Computed values

orthorhombic Ag2ZnO2 (space group Ibam) by SevenNet-0 (machine-learned potential) => E_f -0.56 eV per atom
tetragonal Sr4La2AlInO2 (space group I4/mmm) by MACE-MPA-0 (machine-learned potential) => E_f -1.31 eV per atom